DFT results

vdW-DF2 predicts that zinc fluorotitanate (#225) (under an applied pressure of 4 GPa) has a V/N of 15.0 Å3/atom.
PET-OMat-S (machine-learned potential) gives MnPd11 (Immm) (-1.6% biaxial strain in the (001) plane) (remark: not the ground state) a V/N of 15.1 Å3/atom.